First-principles data

crystal & space group & theory & bulk modulus B0 [GPa] \\
\hline
BaLaAuS3 & Pnma & r2SCAN+rVV10 & 54 \\
Sc4MgAg5 & P4/mmm & r2SCAN meta-GGA & 84 \\